DFT results

We ran scalar-relativistic Hartree-Fock on a free pair of neutral sulfur and ruthenium atoms (lowest electronic state found, relative to the separate atoms) (remark: not checked against measurements) and found that its interaction energy at a separation of 0.25 Å is 7646.4 eV, its interaction energy at a separation of 0.3 Å is 5047.2 eV, its interaction energy at a separation of 0.35 Å is 3520.4 eV, its interaction energy at a separation of 0.4 Å is 2474.5 eV, its interaction energy at a separation of 0.45 Å is 1764.3 eV and its interaction energy at a separation of 0.5 Å is 1294.0 eV.
We ran DFT (r2SCAN) on V_O with added S near the a-Al2O3/a-InGaZn4O7 interface (0.1 Å into the amorphous Al2O3 from interface 1) (remark: one site in one model; includes a wider rearrangement of the stack; not checked against measurements) and found that its sulfur binding energy (positive when bound, relative to the free atom) for a charge-conserving reaction at q = 0 is 5.00 eV.
When an O atom (bonded to 1 In and 2 Ga at 1.83 to 2.12 Å) in amorphous In-Ga oxide (In:Ga = 1:2) (defect-free, quenched sample 1) is calculated with r2SCAN with semicore states (remark: such values missed their lab check; a learned potential made the glass), the C_Q (e²qQ/h) of ¹⁷O is 5.98 MHz.
We ran DD-RSH-CAM on As on O's site in α-quartz SiO2 (P3221) (remark: the host's gap may be too wide; this method missed its lab check) and found that its E(2+/3+) - E_VBM is 3.11 eV, its E_CBM - E(2+/3+) is 7.82 eV, its E(1-/0) - E_VBM is 7.28 eV and its E_CBM - E(1-/0) is 3.65 eV.
When the homogeneous gas-phase silylation step SiHCl3 + SiH2Cl2 → SiHCl2SiHCl2 + HCl is calculated with ωB97M-V//ωB97X-D3(BJ) (remark: not checked against measurements), the enthalpic barrier at 298 K from infinitely separated reactants along the singlet reaction path is 267.1 kJ mol⁻¹.
We ran r2SCAN+rVV10 on the etch step (*Si)GeH(OH)2 + HCl(g) → *SiH + GeHCl(OH)2(g) (HCl breaking the last Ge-Si back bond) on H/Si(111) at a coverage of one H on every top-layer Si atom (1.15 nm² cell) and found that its Ge-Cl distance at the transition state (a bond that the reaction forms) is 2.77 Å, its Si-H distance at the transition state (a bond that the reaction forms) is 1.75 Å, its scissile Cl–H bond length in the transition structure is 1.84 Å, its scissile Ge–Si bond length in the transition structure is 2.75 Å and its lower bound on the imaginary frequency of the transition state is 644 cm⁻¹.
We ran ωB97M-V//PBE0-D3(BJ) on the gas-phase reaction Ni(EtCp)2 + HF → Ni(EtCp)F + EtCpH (remark: not checked against measurements; the saddle lies below the separated products; the barrier from the reactants' complex may be much higher) and found that its enthalpy of activation, ΔH‡, at T = 298 K for a single step, with separated reactants as the zero of enthalpy is 54.0 kJ mol⁻¹, its activation Gibbs energy ΔG‡ at 298 K and 1 bar for a single step, with separated reactants as the zero of energy is 96 kJ mol⁻¹, its activation Gibbs energy ΔG‡ at 500 K and 1 bar for a single step, with separated reactants as the zero of energy is 126 kJ mol⁻¹ and its activation Gibbs energy ΔG‡ at 700 K and 1 bar for a single step, with separated reactants as the zero of energy is 157 kJ mol⁻¹.
We ran hybrid DFT (HSE06) on an O vacancy with added NH near the interface of amorphous HfO2 on amorphous In2O3 (0.0 Å into the amorphous HfO2 from interface 1) (remark: one site in one model; the passivant doesn't stay bonded at the defect; its depth differs with its charge; this method missed its lab check) and found that its Fermi contact coupling of 14N at the atom carrying the most spin, charge state +4 is 17.3 MHz.
We ran DFT (r2SCAN) on the Σ21(541) STGB (tilt axis [-111]) in fcc-Ir and found that its site-to-nucleus distance of the largest interstitial site is 2.25 Å.
When Re cluster with 4 atoms on W(110) (lowest form found, unreacted with the surface) is calculated with DFT (PBEsol) (remark: the same calculation in r2SCAN+rVV10 missed its lab check), the energy per atom to break the cluster up completely into isolated adatoms on the surface is 0.25 eV, the energy cost of splitting off one atom as an isolated adatom is 0.62 eV, the energy per metal atom referenced to the bulk phase of the metal is 0.92 eV, the binding energy per atom relative to free atoms (positive = bound) is 7.87 eV and the binding energy relative to separate adsorbed clusters of 2 and 2 atoms (positive if bound) is 1.07 eV.
When monoclinic (P21/c) Hf0.5Zr0.5O2 with Y on 6.25% and Ga on 6.25% of cation sites and compensating vacancies on 3.12% of O sites (stress-free, one quasi-random Hf14Zr14Y2Ga2O62 cell) is calculated with DFT (r2SCAN) (remark: not checked against measurements), the total energy relative to the ferroelectric orthorhombic phase (Pca21) is -36.3 meV per formula unit.
We ran HSE06 on r2SCAN geometries on an In atom (bonded to 6 O at 2.16 to 2.25 Å) in amorphous In-Ga-Zn oxide (In:Ga:Zn = 4:2:3) (defect-free, quenched sample 6) (remark: such values missed their lab check, which had only other elements; a learned potential made the glass) and found that its indium-115 quadrupolar coupling C_Q is -150 MHz.
We ran ωB97M-V/SMD//B3LYP-D4 on Int2 (Ge(OH)2F-OGe(OH)3 + H3PO4, Ge–O cleavage, GeO2 cluster model, aq.) (3 further explicit waters, etchant at 1 mol/L, associative path; at this point: adduct) and found that its Wiberg bond index of the Ge–O bond to the leaving group is 0.36, its charge of the central Ge in Knizia's intrinsic atomic orbital scheme is 1.80 e and its IAO charge on the leaving O is -0.80 e.
We ran DFT (PBEsol) on 7 atomic planes of Ti-terminated cubic (rock-salt) TiN(111) sandwiched between two bcc W(110) electrodes (listed from the bottom up, matched at 10:9:10 surface cells, strained by up to 1.3%, close-packed rows parallel) (remark: the same calculation in r2SCAN missed its lab check; an idealized interface) and found that its work of adhesion Wad of the interface between TiN and the top W layer is 5.56 J m-2.
We ran DFT (r2SCAN) on V_N in a TaN(001)/a-Al2O3/TaN(001) stack with 4.8 extra O atoms per nm² (4.4 Å inside the electrode from interface 1, at a site bonded to 6 Ta, 8.0×10¹³ per cm²) (remark: one site in one model) and found that its closest Ta-Ta approach across the vacancy is 2.84 Å.
When an O atom (of a hydroxyl; neighbours Zn at 1.95 Å (which has 4 O), Zn at 2.07 Å (4 O), In at 2.35 Å (6 O); H at 0.969 Å; 0.97 Å from the defect) at interstitial H (charge +1; as a hydroxyl; nearest metals Zn at 2.4 Å, Zn at 2.5 Å, In at 2.7 Å, Ga at 3.5 Å and In at 3.6 Å) in a-InGaZnO4 (low density, 5.24 g/cc) is calculated with r2SCAN with half a core hole (remark: such values missed their lab check; a learned potential made the glass), the O K-edge absorption onset shift relative to the same atom without the defect is 2.65 eV and the O K-edge XAS centroid shift vs. the same atom in the defect-free structure is 1.26 eV.